{"formula": "Ti5Mn4Ru", "sg": "P4/mmm, #123", "xc": "r2SCAN meta-GGA", "colour CIELAB (L*)": 75, "colour CIELAB (a*)": 1, "colour CIELAB (b*)": 0.00, "colour CIELAB (C*)": 1}
{"formula": "Rh3PdSn4", "sg": "Pm, #6", "xc": "r2SCAN meta-GGA", "field gradient Vzz (Pd) [×10²¹ V/m²]": -7.74, "field gradient's asymmetry (Pd)": 0.30, "quadrupole coupling size (Pd) [MHz]": 124, "highest NQR line (Pd) [MHz]": 36.4}
{"formula": "Ba3Al", "sg": "Cmcm, #63", "xc": "r2SCAN meta-GGA", "log moment slope with log volume": 0.66, "hydrostatic bulk modulus [GPa]": 11.2}
{"formula": "CsPbBiTe3", "sg": "P2_1/m, #11", "xc": "r²SCAN+rVV10", "field gradient Vzz (Bi) [×10²¹ V/m²]": -10.8, "field gradient's asymmetry (Bi)": 0.29, "quadrupole coupling size (Bi) [MHz]": 110, "highest NQR line (Bi) [MHz]": 18.3}
{"formula": "HTeSe2", "sg": "C2/m, #12", "xc": "r²SCAN+rVV10", "plasma frequency [eV]": 6.18, "rms Fermi velocity [×10⁵ m/s]": 13.4, "resistivity times mean free path [×10⁻¹⁶ Ω m²]": 17.6, "lowest plasma frequency [eV]": 0.70, "highest plasma frequency [eV]": 7.99, "resistivity times mean free path along best axis [×10⁻¹⁶ Ω m²]": 11.8}
{"formula": "Mg2Ag3Sn2", "sg": "Immm, #71", "xc": "r2SCAN meta-GGA", "absorption of a small sphere in water (400 to 700 nm) [μm²/μm³]": 15, "absorption of a small sphere in water (700 to 1350 nm) [μm²/μm³]": 3.8}
{"formula": "LaRhSn", "sg": "Pnma, #62", "xc": "r2SCAN meta-GGA", "reflectance (450 nm) [%]": 50, "reflectance (550 nm) [%]": 44, "reflectance (633 nm) [%]": 46, "reflectance (650 nm) [%]": 47}
{"formula": "CmBr3·6H2O", "sg": "P2/c, #13", "xc": "r²SCAN+rVV10", "mean Bader basin volume (Cm) [Å³]": 17.3, "mean Bader basin volume (O) [Å³]": 17.5, "mean Bader basin volume (H) [Å³]": 2.2, "mean Bader basin volume (Br) [Å³]": 39.8}